compound; symmetry; theory; result
triclinic Ti8Gd7O26; No. 1; r²SCAN+U; "elastic constant C45 -3.6 GPa; elastic constant C46 4.7 GPa; elastic constant C56 -3.0 GPa"
SrInI2Br; Cmcm; r²SCAN+rVV10 shifted to the HSE06 gap; "refractive index for 589 nm light polarised parallel to the a-axis 2.19; real part of the refractive index for E ∥ b at 589 nm 2.17; n_c(589 nm) 2.21"